Simulation summary

formula & case & theory & remark & result \\
\hline
bare Ru(0001) surface & reaction Ru(chd)(CO)3 → Ru(chd)(CO)3* (between the inhibitors; Ru(chd)(CO)3 = tricarbonyl(1,3-cyclohexadiene)ruthenium) at a full inhibitor layer of trimethoxy(propyl)silane (bound by Si(nPr)(OMe)3 → SiC6H15O3* + ½ H2; 1.9 per nm²), lateral cell area 1.57 nm², under 10 Pa of gas & transition-state theory on optB88-vdW//r2SCAN+rVV10 & not checked against measurements; from a constrained structure, not a true saddle; the inhibitors move aside, over an unknown barrier; the top may be a constrained point on the way into the layer; with estimated vibrations & log10 of the net rate per site in s⁻¹ at 150 °C, for this reaction in the absence of competing ones -10.4; log10 of the net rate per site in s⁻¹ at 250 °C, for this reaction in the absence of competing ones -8.8; log10 of the net rate per site in s⁻¹ at 350 °C, for this reaction in the absence of competing ones -7.7 \\
amorphous SiO2 with 4.1×10¹⁴ OH/cm² & reaction Mo(CO)6 → Mo(CO)5* + CO at a full inhibitor layer of 2,2,6,6-tetramethyl-3,5-heptanedione (enol) (bound by Hthd + OH* → C11H19O2* + H2O; 1.4 per nm²), lateral cell area 1.45 nm², under 10 Pa of gas & transition-state theory on r2SCAN+rVV10 & not checked against measurements; an unconfirmed saddle; one patch of a glass that a learned potential made; the reference layer relaxed to a lower form; the separated products may be too high; the slab has a lower form; with estimated vibrations & log10 of the net rate per site in s⁻¹ at 150 °C, for this reaction in the absence of competing ones -15.5; log10 of the net rate per site in s⁻¹ at 250 °C, for this reaction in the absence of competing ones -12.6; log10 of the net rate per site in s⁻¹ at 350 °C, for this reaction in the absence of competing ones -10.6 \\
amorphous Al2O3 with 7.2×10¹⁴ OH/cm² & reaction C6H4N3* + H2 → benzotriazole + H* at a full inhibitor layer of benzotriazole (bound by benzotriazole + OH* → C6H4N3* + H2O; 3.6 per nm²), lateral cell area 1.11 nm², under 10 Pa of gas & transition-state theory on rev-vdW-DF2//r2SCAN+rVV10 & r2SCAN+rVV10 missed its lab check on layers' densities and losses; includes a surface proton's move; one patch of a glass that a learned potential made; other bonds change too; the loss may only thin the layer; the slab has a lower form & log10 of the net rate per site in s⁻¹ at 150 °C, for this reaction in the absence of competing ones -16.9; log10 of the net rate per site in s⁻¹ at 250 °C, for this reaction in the absence of competing ones -13.2; log10 of the net rate per site in s⁻¹ at 350 °C, for this reaction in the absence of competing ones -10.7; log10 of the net rate per site in s⁻¹ at 450 °C, for this reaction in the absence of competing ones -8.9 \\
amorphous HfO2 with 6.7×10¹⁴ OH/cm² & reaction O-H* + HfCl4 → O-HfCl3* + HCl, lateral cell area 1.19 nm², under 10 Pa of gas & transition-state theory on HSE06-D3(BJ)//r2SCAN+rVV10 & r2SCAN+rVV10 missed its lab check on sticking probabilities; one patch of a glass that a learned potential made & log10 of the net rate per site in s⁻¹ at 150 °C, for this reaction in the absence of competing ones -1.3; log10 of the net rate per site in s⁻¹ at 250 °C, for this reaction in the absence of competing ones 1.3; log10 of the net rate per site in s⁻¹ at 350 °C, for this reaction in the absence of competing ones 3.1; log10 of the net rate per site in s⁻¹ at 450 °C, for this reaction in the absence of competing ones 3.9 \\
a-Si3N4 with 4.3 NH2/nm² and 4.3 NH/nm² & reaction N-H* + Ru(EtCp)2 → N-Ru(EtCp)* + EtCpH (Ru(EtCp)2 = bis(ethylcyclopentadienyl)ruthenium) at a full inhibitor layer of benzoic acid (bound by PhCOOH + NH2* → C7H5O2* + NH3; 4.3 per nm²), less one molecule per cell,, lateral cell area 1.16 nm², under 10 Pa of gas & transition-state theory on rev-vdW-DF2//r2SCAN+rVV10 & not checked against measurements; from a constrained structure, not a true saddle; its edge-sharing tetrahedra may be unusually reactive; one patch of a glass that a learned potential made; the final products' energy is unknown; the slab has a lower form; with estimated vibrations & log10 of the net rate per site in s⁻¹ at 150 °C, for this reaction in the absence of competing ones -58.1; log10 of the net rate per site in s⁻¹ at 250 °C, for this reaction in the absence of competing ones -47.3; log10 of the net rate per site in s⁻¹ at 350 °C, for this reaction in the absence of competing ones -39.9 \\
bare W(110) & reaction CH3O3S* + H2 → MeSO3H + H* at a full inhibitor layer of methanesulfonic acid (bound by MeSO3H → CH3SO3* + ½ H2; 6.1 per nm²), 1.48 nm² cell, gas at 10 Pa & transition-state theory on optB88-vdW//r2SCAN+rVV10 & r2SCAN+rVV10 missed its lab check on layers' densities and losses; a higher saddle may lie on the way; the loss may only thin the layer & log10 of the net rate per site in s⁻¹ at 150 °C, for this reaction in the absence of competing ones -10.0; log10 of the net rate per site in s⁻¹ at 250 °C, for this reaction in the absence of competing ones -7.5; log10 of the net rate per site in s⁻¹ at 350 °C, for this reaction in the absence of competing ones -5.7; log10 of the net rate per site in s⁻¹ at 450 °C, for this reaction in the absence of competing ones -4.5 \\